[RPBE//rev-vdW-DF2] IrF3 on the Si-terminated IrSi(011) surface (axes b < a < c) (remark: the same calculation in rev-vdW-DF2 missed its lab check on binding energies; some starts fell apart, so it may be short-lived): harmonic free energy of adsorption at 10 Pa and 200 °C = -2.67 eV, harmonic free energy of adsorption at 10 Pa and 300 °C = -2.37 eV, harmonic free energy of adsorption at 10 Pa and 400 °C = -2.09 eV